hybrid DFT (HSE06) predicts that a (100) film of IrNi4 (about 8 Å thick ({310} on the underlying cubic axes)) has a density of states within about 0.2 eV of the Fermi level of 0.247 states/eV per atom, a spin polarisation near the Fermi level of -3.82 % and a largest spin moment on one atom of 1.112 μB. DFT (r2SCAN) gives the (110) HfTi3C2N2 surface (P4mm) (6.5 Å thick film) a density of states within about 0.2 eV of the Fermi level of 0.286 states/eV per atom. DFT (r2SCAN) gives a (001) slab of Mg-Pd-Sn compound Mg2PdSn2 (I41/amd) (9.8 Å thick film) (remark: doubtful) a density of states within about 0.2 eV of the Fermi level of 0.413 states/eV per atom. MS0 predicts that a (0001) slab of Ti-Zn compound TiZn3 (P63/mmc) (4.3 Å thick film) has a density of states within about 0.2 eV of the Fermi level of 0.736 states/eV per atom. SG4 predicts that the (010) Sc6SeS5 surface (C2/m) (16.5 Å thick film) has a density of states within about 0.2 eV of the Fermi level of 0.419 states/eV per atom. SOGGA gives the Sr-Ga compound Sr2Ga3 (Cmcm) a density of states within about 0.2 eV of the Fermi level of 0.549 states/eV per atom. DFT (r2SCAN) gives a (110) slab of Co-Pt compound CoPt3 (Pmmm) (8.8 Å thick film) a density of states within about 0.2 eV of the Fermi level of 0.949 states/eV per atom, a spin polarisation near the Fermi level of -30.53 % and a largest spin moment on one atom of 2.299 μB. vdW-DF predicts that a (100) film of MgAg2Cu (about 10 Å thick ({110} on the underlying tetragonal axes), with Pd for the outermost Ag) (remark: doubtful) has a density of states within about 0.2 eV of the Fermi level of 0.277 states/eV per atom. DFT (LDA) gives a (010) slab of Mg-Co-Ga compound MgCoGa2 (P21/c) (10.7 Å thick film) a density of states within about 0.2 eV of the Fermi level of 0.520 states/eV per atom. DFT (PBEsol) predicts that a (100) slab of Ca-Zn-Al compound CaZn3Al (I4mm) (6.2 Å thick film) has a density of states within about 0.2 eV of the Fermi level of 0.680 states/eV per atom. DFT (PBEsol) gives a (110) slab of W-Ru-Ga compound WRu2Ga (P4/mmm) (6.3 Å thick film) a density of states within about 0.2 eV of the Fermi level of 0.883 states/eV per atom. BEEF-vdW predicts that a (101)-oriented film of platinum silicide (PtSi) (roughly 8 Å in thickness, outermost Pt sites occupied by Ni) has a density of states within about 0.2 eV of the Fermi level of 0.308 states/eV per atom.